First-principles data

## SnTeSe (C2/m), at 600 K
r2SCAN+rVV10 results
third- to second-order force ratio F3/F2 in percent at classical thermal displacements: 29
percentage of the inverse lifetime of heat-carrying phonons due to four-phonon collisions: 10
100 × κC/(κP + κC): 8

## Ba3CaSi2 (Ibam), at 300 K
DFT (r2SCAN) results
third- to second-order force ratio F3/F2 in percent at classical thermal displacements: 20
percentage of the inverse lifetime of heat-carrying phonons due to four-phonon collisions: 15
100 × κC/(κP + κC): 11

## murdochite-type Mg6MnO8, at 300 K
r2SCAN+U results
third- to second-order force ratio F3/F2 in percent at classical thermal displacements: 13
percentage of the inverse lifetime of heat-carrying phonons due to four-phonon collisions: 4
100 × κC/(κP + κC): 4

## Ba2ZnGe2OS6 (P-421m), at 300 K
DFT (r2SCAN) results
third- to second-order force ratio F3/F2 in percent at classical thermal displacements: 18
percentage of the inverse lifetime of heat-carrying phonons due to four-phonon collisions: 9
100 × κC/(κP + κC): 7

## SrMnTeO6 (P312), at 300 K
r2SCAN+U results
third- to second-order force ratio F3/F2 in percent at classical thermal displacements: 13
percentage of the inverse lifetime of heat-carrying phonons due to four-phonon collisions: 5
100 × κC/(κP + κC): 2

## BeAl2S4 (I-42m), at 600 K
DFT (r2SCAN) results
third- to second-order force ratio F3/F2 in percent at classical thermal displacements: 22
percentage of the inverse lifetime of heat-carrying phonons due to four-phonon collisions: 10
100 × κC/(κP + κC): 2

## NiC2O4 (P21/c), at 600 K
r2SCAN+U results
third- to second-order force ratio F3/F2 in percent at classical thermal displacements: 17
percentage of the inverse lifetime of heat-carrying phonons due to four-phonon collisions: 20
100 × κC/(κP + κC): 12

## chalcopyrite CuBSe2 (I-42d), at 600 K
DFT (r2SCAN) results
third- to second-order force ratio F3/F2 in percent at classical thermal displacements: 24
percentage of the inverse lifetime of heat-carrying phonons due to four-phonon collisions: 13
100 × κC/(κP + κC): 7

## RbVBr3 (P63cm), at 300 K
r2SCAN+U+rVV10 results
third- to second-order force ratio F3/F2 in percent at classical thermal displacements: 25
percentage of the inverse lifetime of heat-carrying phonons due to four-phonon collisions: 23
100 × κC/(κP + κC): 25

## terbium(III) sulfide (Tb2S3) (Pnma), at 300 K
DFT (r2SCAN) results
third- to second-order force ratio F3/F2 in percent at classical thermal displacements: 16
percentage of the inverse lifetime of heat-carrying phonons due to four-phonon collisions: 6
100 × κC/(κP + κC): 9

## cadmium cyanamide (CdCN2) (R-3m), at 300 K
DFT (r2SCAN) results
third- to second-order force ratio F3/F2 in percent at classical thermal displacements: 17
percentage of the inverse lifetime of heat-carrying phonons due to four-phonon collisions: 23
100 × κC/(κP + κC): 8

## tetragonal thallium indium diselenide, at 300 K
r2SCAN+rVV10 results
third- to second-order force ratio F3/F2 in percent at classical thermal displacements: 21
percentage of the inverse lifetime of heat-carrying phonons due to four-phonon collisions: 33
100 × κC/(κP + κC): 12